Simulation summary

PdPtGe (space group I$\bar{4}$m2, tetragonal)
functional: PBEsol
average volume per atom: 16.2 Å³/atom

Mg3Ga (space group Pm-3m)
functional: r2SCAN+SOC
average volume per atom: 20.1 Å³/atom